Simulation summary

Formula  System  Theory  Remark  Mean optical permittivity
Co-doped monoclinic HfO₂ (P21/c) with Co on 3.12% of cation sites and charge-compensating vacancies on 1.56% of O sites  σ = 0, single SQS configuration, Hf₃₁CoO₆₃  HSE06  not checked against measurements  4.24
tetragonal P42/nmc HfO₂  on a (111) polar-phase template at 0% epitaxial strain, each phase in its own minimum-energy orientation  r2SCAN  not checked against measurements  4.74